Calculated properties

a-SiO2 with a surface OH coverage of 4.1 per nm², reaction O-H* + Ru(EtCp)2 → O-Ru(EtCp)* + EtCpH (Ru(EtCp)2 = bis(ethylcyclopentadienyl)ruthenium) at a full inhibitor layer of benzotriazole (bound by benzotriazole + OH* → C6H4N3* + H2O; 2.1 per nm²), less one molecule per cell,, 1.45 nm² cell, gas at 10 Pa; transition-state theory on HSE06-D3(BJ)//r2SCAN+rVV10 (remark: not checked against measurements; one patch of a glass that a learned potential made; the reference layer relaxed to a lower form; the slab has a lower form; with estimated vibrations); log10(r_net / s⁻¹) per site at 150 °C, competing reactions neglected: -14.8; log10(r_net / s⁻¹) per site at 250 °C, competing reactions neglected: -11.2; log10(r_net / s⁻¹) per site at 350 °C, competing reactions neglected: -8.8
hydroxylated hexagonal La2O3(0001) (10.0 OH/nm²), reaction Ru(tmm)(CO)3 → Ru(tmm)(CO)2* + CO (Ru(tmm)(CO)3 = tricarbonyl(trimethylenemethane)ruthenium) at a full inhibitor layer of butanethiol (bound by BuSH + OH* → C4H9S* + H2O; 5.8 per nm²), less one molecule per cell,, 1.20 nm² cell, gas at 10 Pa; transition-state theory on r2SCAN+rVV10 (remark: not checked against measurements; from a constrained structure, not a true saddle; the final products' energy is unknown; the slab has a lower form; the surface has many forms, and lower ones may exist; with estimated vibrations); log10(r_net / s⁻¹) per site at 150 °C, competing reactions neglected: -40.5; log10(r_net / s⁻¹) per site at 250 °C, competing reactions neglected: -33.0; log10(r_net / s⁻¹) per site at 350 °C, competing reactions neglected: -27.9
clean Cu(111) surface, reaction Ru(chd)(CO)3 → Ru(CO)3* + chd* (Ru(chd)(CO)3 = tricarbonyl(1,3-cyclohexadiene)ruthenium) at a full inhibitor layer of 3-hexyne (bound by hexyne → C6H9* + ½ H2; 2.7 per nm²), less one molecule per cell,, 1.48 nm² cell, gas at 10 Pa; transition-state theory on optB88-vdW//r2SCAN+rVV10 (remark: not checked against measurements; a by-product's leaving isn't counted; from a constrained structure, not a true saddle; the inhibitors move aside, over an unknown barrier; the product can fall back, so it assumes a further step that takes 1 s; the top may be a constrained point on the way into the layer; with estimated vibrations); log10(r_net / s⁻¹) per site at 150 °C, competing reactions neglected: -0.9; log10(r_net / s⁻¹) per site at 250 °C, competing reactions neglected: -3.1; log10(r_net / s⁻¹) per site at 350 °C, competing reactions neglected: -4.7
a-Al2O3 with a surface OH coverage of 7.2 per nm², reaction WF6 → WF5* + F* at a full inhibitor layer of bis(dimethylamino)dimethylsilane (bound by SiMe2(NMe2)2 + H* → SiC4H12N* + C2H7N; 1.8 per nm²), 1.11 nm² cell, gas at 10 Pa; transition-state theory on optB88-vdW//r2SCAN+rVV10 (remark: not checked against measurements; a product has no bond to the surface, and might desorb; a surface atom is drawn up, over an unknown barrier; from a constrained structure, not a true saddle; one patch of a glass that a learned potential made; other bonds change too; the slab has a lower form; the top may be a constrained point on the way into the layer; with estimated vibrations); log10(r_net / s⁻¹) per site at 250 °C, competing reactions neglected: 0.6; log10(r_net / s⁻¹) per site at 400 °C, competing reactions neglected: 0.2; log10(r_net / s⁻¹) per site at 550 °C, competing reactions neglected: -0.3
pristine (100) surface of TiN, reaction Mo(CO)6 → Mo(CO)5* + CO* at a full inhibitor layer of acetylacetone (enol) (bound by Hacac → C5H7O2* + ½ H2; 3.4 per nm²), less one molecule per cell,, 1.78 nm² cell, gas at 10 Pa; transition-state theory on r2SCAN+rVV10 (remark: not checked against measurements; the product can fall back, so it assumes a further step that takes 1 s; the top may be a constrained point on the way into the layer; with estimated vibrations); log10(r_net / s⁻¹) per site at 150 °C, competing reactions neglected: -10.8; log10(r_net / s⁻¹) per site at 250 °C, competing reactions neglected: -11.7; log10(r_net / s⁻¹) per site at 350 °C, competing reactions neglected: -12.4
Cl- and NH-capped β-Si3N4(0001) (6.0 and 6.0 sites/nm², respectively), reaction MoF6 → MoF5(Cl)* + F* (in which the surface's Si-Cl bond parts, with what it took from the surface in brackets), 1.50 nm² cell, gas at 10 Pa; transition-state theory on rev-vdW-DF2//r2SCAN+rVV10 (remark: this method missed its lab check on sticking probabilities; a product has no bond to the surface, and might desorb); log10(r_net / s⁻¹) per site at 150 °C, competing reactions neglected: -19.8; log10(r_net / s⁻¹) per site at 250 °C, competing reactions neglected: -16.1; log10(r_net / s⁻¹) per site at 350 °C, competing reactions neglected: -13.5; log10(r_net / s⁻¹) per site at 450 °C, competing reactions neglected: -11.7
clean Mo(110) surface, reaction Mo(CO)6 → Mo(CO)5* + CO* at a full inhibitor layer of C6H6 (bound by C6H6 → C6H5* + ½ H2; 2.6 per nm²), 1.54 nm² cell, gas at 10 Pa; transition-state theory on rev-vdW-DF2//r2SCAN+rVV10 (remark: not checked against measurements; from a constrained structure, not a true saddle; the inhibitors move aside, over an unknown barrier; the rate leaves out the wait in a deeper state, so may be far too fast; the top is only an upper limit; the top may be a constrained point on the way into the layer; with estimated vibrations); log10(r_net / s⁻¹) per site at 150 °C, competing reactions neglected: -7.3; log10(r_net / s⁻¹) per site at 250 °C, competing reactions neglected: -6.5; log10(r_net / s⁻¹) per site at 350 °C, competing reactions neglected: -6.0
bare C54-TiSi2(001), reaction Ru(C6H6)(chd) → C12H13Ru* + H* (by C-H scission; Ru(C6H6)(chd) = (benzene)(1,3-cyclohexadiene)ruthenium), 1.57 nm² cell, gas at 10 Pa; transition-state theory on r2SCAN+rVV10 (remark: this method missed its lab check on sticking probabilities; a higher saddle may lie on the way; assumes that the H is carried off; the adsorbed molecule has a nearly broken bond; the slab has a lower form); log10(r_net / s⁻¹) per site at 150 °C, competing reactions neglected: 4.2; log10(r_net / s⁻¹) per site at 250 °C, competing reactions neglected: 4.2; log10(r_net / s⁻¹) per site at 350 °C, competing reactions neglected: 4.1; log10(r_net / s⁻¹) per site at 450 °C, competing reactions neglected: 4.1